Simulation summary

r2SCAN meta-GGA predicts that murchisite (Cr₅S₆) (P3̄1c) has an E_f of -0.98 eV/atom. r2SCAN+rVV10 gives a random mixed crystal of CdₓMg₁₋ₓGeAs₂ (x = 0.375) (I4̄2d) an E_f of -0.27 eV/atom.